First-principles data

formula & method & remark & hopping barrier on the upper terrace [eV] & hopping barrier along the step's foot [eV] & barrier for descending the step by a hop, from its upper edge [eV] & Ehrlich-Schwoebel barrier by a hop (descent saddle less terrace saddle) [eV] & barrier for descending the step by exchange, from its upper edge [eV] & Ehrlich-Schwoebel barrier by exchange (descent saddle less terrace saddle) [eV] \\
\hline
a single Cu adatom at an A step (with a square microfacet), with Al in every second site of its edge, of Cu(111) & r2SCAN+rVV10 & this method missed its lab check on barriers; the added element's arrangement is assumed & 0.061 & 0.391 & 0.455 & 0.373 & 0.262 & 0.181 \\